Computed values

| compound | space group | case | functional | remark | result | measured |
|---|---|---|---|---|---|---|
| H6PNO4 | I-42d | Ge incorporated on the P sublattice, substituted fraction x = 1/4 | r2SCAN | doubtful: the cell's symmetry or starting geometry may have kept it from a lower structure | calculated widest gap near the Fermi level 5.327 eV; calculated gap between filled and empty levels 0.000 eV | undoped H6PNO4 (I-42d): optical gap = 6.8 eV (approximate one-photon absorption edge) |
| tin disulfide (SnS2) | I-42d | (110) surface, 8.1 Å thick | sX-LDA | - | calculated band gap 2.29 eV | bulk SnS2 (hexagonal, P-3m1): band gap = 2.3 eV |
| Sn3Si3CGe5 | Cm | neutral Ge vacancy (site 2 of 5), 36-atom cell, from the pure elements | PBEsol | - | defect formation energy 2.90 eV | - |
| BaRh3Ge2 | P6/mmm | As incorporated on the Ge sublattice, substituted fraction x = 1/12 | PBEsol+DMFT | - | largest lasting moment of a d shell in the paramagnet 0.020 μB; largest instantaneous moment of a d shell 1.122 μB | - |
| V8N | P42/mnm | - | PBEsol+DMFT | - | calculated band gap 0.00 eV | - |
| Rb4SSe(11-20) surface | R-3m | 11.0 Å thick | TASK | - | ionization energy 3.07 eV | - |
| GdPd2GaSi2 | Cmmm | - | PBEsol | - | calculated band gap 0.00 eV | - |
| Ti3Ni2(110) surface | P4/mmm | 8.4 Å thick | HSE06 | doubtful: it includes the strain energy of another functional's geometry | surface energy 1.56 J/m2 | - |
| BaPd2Sb2 | - | (100) slab, approx. thickness 7 Å, Cu instead of the outermost Pd | HSEsol | - | work function 3.92 eV | - |
| Pb4SnSe2Te3(010) surface | Imm2 | 12.6 Å thick | HSE12s | - | electron affinity 3.29 eV | - |
| MgHg2Te3(100) surface | Cmc21 | 13.7 Å thick | TM | - | electron affinity 4.08 eV | - |
| Zn4Al3 | P63/m | (0001) surface, 9.2 Å film | r2SCAN | - | mean distance to the nearest neighbour 2.718 Å; distance between the film's outermost nuclei 7.003 Å; shortest distance between two atoms 2.701 Å | - |
| In2Ga2N3As | R3m | Mg incorporated on the In sublattice (4-fold site), substituted fraction x = 1/8 | LDA | - | density of states within about 0.4 eV of the Fermi level 0.068 states/eV per atom | - |
| Rb3Na6SbAs2O12 | I222 | - | r2SCAN | - | mean distance from As to its 4 nearest neighbours 1.710 Å | - |
| ZrV6Sn4 | C2/m | neutral vanadium-on-Sn antisite defect (10-fold site), supercell size: 33 atoms, reference: pure elements | PET-MAD-S 1.6 (machine-learned potential) | - | defect formation energy 1.39 eV | - |
| Pt2Pd | I4/mmm | neutral missing Pt atom, 27 atoms per supercell | HSE12 | - | density of states within about 0.4 eV of the Fermi level 0.917 states/eV per atom | - |
| NiCu2 | P-3m1 | - | LDA | doubtful: it includes the strain energy of another functional's geometry | energy of formation 0.01 eV/atom | - |
| IrPt8(110) surface | I4/mmm | 11.7 Å thick | r²SCAN+SOC | - | work function 5.63 eV | - |
| MgZnSi2P4 | I-4 | Au substituting for Zn, 1 in 5 | r2SCAN | - | net spin moment of the cell 1 μB; largest spin moment on one atom 0.162 μB | - |
| SrYAgSTe2(010) surface | Cmcm | 14.3 Å thick | PBEsol | - | electron affinity 2.45 eV | - |
| Al2Se2S | P1 | - | HSE06 | - | volume 24.3 Å³/atom | - |
| HfZrPtSe6 | P3m1 | Sb incorporated on the Se sublattice (site 6 of 6), substituted fraction x = 1/24 | r²SCAN+rVV10 | - | lattice constant a 3.766 Å; lattice constant c 17.67 Å; mean distance from the doped site to its 3 nearest neighbours 2.620 Å; change in volume per atom 0.025 % | - |
| Pb2CdS3(001) surface | Immm | 12.1 Å thick | HSEsol | - | calculated band gap 1.78 eV | - |
| ditungsten boride (W2B) | I4/mcm | Zn incorporated on the W sublattice, substituted fraction x = 1/16 | r2SCAN | - | substitution energy 1.41 eV | - |